[RPBE//r²SCAN+rVV10] mixed-dimer (2×4) reconstruction of otherwise bare InP(001), reaction Cl* + H* → HCl(g) (recombinative desorption) at the two atoms of one dimer (In-Cl and P-H), cell cross-section 2.77 nm² parallel to the surface (remark: not checked against measurements): net reaction energy to the desorbed, separated products = 1.20 eV
[r²SCAN+rVV10//rev-vdW-DF2] the reaction Mo((CH3)3CN)2(N(CH3)2)2* + H* → Mo((CH3)3CN)2(N(CH3)2)* + HN(CH3)2* on Mo(110) (remark: this method puts whole depositions too far uphill): ΔEr (each adsorbed species calculated separately) = -0.33 eV
[RPBE//rev-vdW-DF2] loss of one O atom from adsorbed OC(O)CC(O)CF₂O to the Cu(111) surface, leaving CF₂C(O)CC(O)O* and O* (remark: not checked against measurements): ΔEr (each adsorbed species calculated separately) = 0.99 eV
[rev-vdW-DF2] reaction Ru(Me-amd)2* → Ru(Me-amd)* + Me-amd* on Ru(10-15), Me-amd: N,N'-dimethylacetamidinate (remark: this method puts whole depositions too far uphill): ΔEr (each adsorbed species calculated separately) = -0.38 eV
[optB88-vdW//r²SCAN+rVV10] model SiOCH: methylated a-SiO₂, 2.8 Si-CH₃ nm⁻², 1.4 OH nm⁻², reaction O-H* + Si(nPr)Cl3 → O-Si(nPr)Cl2* + HCl (Si(nPr)Cl3 = trichloro(propyl)silane), cell footprint 1.45 nm² (remark: not checked against measurements; one patch of a glass that a learned potential made; the slab may have a lower form): ΔE_rxn (separated reactants → adsorbed products) = -1.09 eV, net reaction energy with reactants and products at infinite separation = -0.72 eV, byproduct desorption energy, E_des = 0.37 eV
[RPBE//rev-vdW-DF2] the reaction cyclo[CH(SiCl2)CHCHCHCH]* → cyclo[CH(SiCl)CHCHCHCH]* + Cl* on Si-terminated tetragonal MoSi2(112) (remark: not checked against measurements; the surface itself rearranges): ΔEr (each adsorbed species calculated separately) = -0.25 eV
[r²SCAN+rVV10] OH-covered wurtzite CoO(0001) (5.7 bridging OH/nm²) as a model for the native oxide on Co, reaction SiMe3(NMe2) → SiMe3* + NMe2* (SiMe3(NMe2) = (dimethylamino)trimethylsilane), cell footprint 1.40 nm² (remark: not checked against measurements): ΔE_rxn (separated reactants → adsorbed products) = -1.03 eV
[r²SCAN on r²SCAN+rVV10 geometries] Si₃N₄ (amorphous), reaction Si-N + HCl → Si-Cl + H-N of one molecule with one Si-N bond, site-averaged over 3 representative bonds (remark: the same calculation in r2SCAN+rVV10 missed its lab check on reaction energies; a learned potential made the glass; many such bonds gave no path; at some sites the attacked bond doesn't fully break): net reaction energy E_rxn (reference: molecule in vacuum and empty glass matrix, negative values favorable) = 2.50 eV